Simulation summary

With TASK on r2SCAN geometries, we obtain for InAlP2 (P-4m2) with Mg on 12.5% of the Al sites (1.4×10²¹ cm⁻³) (ordered alloy, periodic array of neutral dopants, at the undoped r2SCAN lattice, no spin-orbit coupling) (remark: the same calculation in HSE06 missed its lab check) an optical hole mass with E_F shifted rigidly in the undoped host bands to give the same hole count of 0.676 m_e and an unscreened plasma energy E_p for an equal density of holes in the frozen band structure of the undoped crystal of 1.67 eV.
Calculations on Pt on C's site in Si2CN4 (Aea2) with DD-RSH-CAM yield a ZPL energy for hole capture by the -1 charge state of 3.82 eV, a Franck–Condon shift for hole capture at charge -1 of 1.80 eV, a mean energy of the phonons coupled to hole capture by a centre of charge -1 of 72 meV, a classical barrier for nonradiative hole capture in charge state -1 of 0.57 eV, an emission peak energy for radiative hole capture in charge state -1 of 2.02 eV and an emission linewidth at 300 K for hole capture by the -1 charge state of 0.90 eV.